formula  case  method  remark  result
hexafluorobutadiene adsorbed on α-cristobalite SiO2(101) with 4.9 Si-CH3 per nm²  coverage 0.61 per nm², intact  rev-vdW-DF2//r2SCAN+rVV10  not checked against measurements; at best metastable, as a reacted form is lower in r2SCAN+rVV10  adsorption energy (negative if bound) -0.26 eV
O3 on Ru(10-15)  -  optB88-vdW//rev-vdW-DF2  the same calculation in rev-vdW-DF2 missed its lab check; some starts fell apart, so it may be short-lived  adsorption energy E_ads (negative = bound) -4.08 eV; formation energy ΔE_f with respect to gaseous H2O and H2 4.44 eV
VO(OiPr)3 adsorbed on hydroxylated α-Al2O3(0001), with 15.3 bridging OH per nm²  coverage 0.73 per nm², intact  ωB97M-V//r2SCAN+rVV10  not checked against measurements  adsorption energy (negative if bound) -1.66 eV
MeSO3H adsorbed on hydroxylated monoclinic HfO2(-111), with 2.3 terminal OH and 2.3 bridging OH per nm²  coverage 0.76 per nm², intact  ωB97M-V//r2SCAN+rVV10  not checked against measurements; at best metastable, as a reacted form is lower in r2SCAN+rVV10  adsorption energy (negative if bound) -1.63 eV
Si(OEt)4 adsorbed on bare Si(100), with buckled dimers (p(2×2))  coverage 0.85 per nm², intact  rev-vdW-DF2//r2SCAN+rVV10  the same calculation in r2SCAN+rVV10 missed its lab check; at best metastable, as a reacted form is lower in r2SCAN+rVV10  adsorption energy (negative if bound) -1.48 eV
atomic F adsorbed on bare cubic TaN(100), distorted  coverage 0.65 per nm²  RPA@PBEsol//r2SCAN+rVV10  not checked against measurements; distant slab atoms move, so it may depend on the cell's size; the thin slab distorts; the surface is metastable, as it has a lower form  adsorption energy (negative if bound) -5.22 eV
SiH3(NMe2) adsorbed on a free monolayer of WS2  coverage 0.72 per nm², intact  r2SCAN+rVV10  not checked against measurements  adsorption energy (negative if bound) -0.45 eV
MoO2Br2 adsorbed on Mo(110) precovered with 10.7 H per nm²  1.12 nm² cell  r2SCAN+rVV10//rev-vdW-DF2  the same calculation in rev-vdW-DF2 missed its lab check on clean surfaces; it may split as it lands  adsorption energy E_ads (negative = bound) -4.93 eV; change in adsorption energy relative to the clean surface (positive = weaker binding) 1.12 eV
AlMe2Cl adsorbed on amorphous InGaZnO4 with 6.9 OH per nm²  coverage 0.86 per nm², intact  RPA@PBEsol//r2SCAN+rVV10  not checked against measurements; one small patch, and a learned potential made the glass; counts from the monomer, though the vapour can be largely dimers; the surface is metastable, as it has a lower form; a bond of the surface opens  adsorption energy (negative if bound) -2.00 eV
NF3 on β-Si3N4(0001) (6.0 F/nm², 6.0 NH/nm²)  coverage 0.67 per nm², intact  r2SCAN+rVV10  not checked against measurements  adsorption energy (negative if bound) -0.28 eV
HNEt2 adsorbed on bare NiAl(110)  coverage 1.08 per nm², intact  rev-vdW-DF2  the same calculation in r2SCAN+rVV10 missed its lab check  adsorption energy (negative if bound) -1.13 eV
H2O adsorbed on bare In0.5Ga0.5As(110)  coverage 0.69 per nm², intact  RPA+rSE@PBEsol//r2SCAN+rVV10  this method missed its lab check; the alloy is an ordered stand-in  adsorption energy (negative if bound) -0.85 eV